Simulation summary

crystal & symmetry & functional & calculated minimum direct band gap [eV] & experimental value \\
\hline
orthorhombic-I hafnia & Pbca, orthorhombic & HSE06@PBE & 5.858 & HfO2 (phase not stated): smallest direct gap = 5.9 eV \\